Simulation summary

## TiO2-terminated cubic perovskite-type BaTiO3(001)/V(110) interface
r2SCAN+rVV10 results
remark: this method failed a lab check: a work of adhesion's change between two substrates
work of separation (WoS): 3.32 J/m2
work of adhesion (lesser of the work of separation and twice the metal surface energy): 3.32 J/m2
contact angle: 82.3 °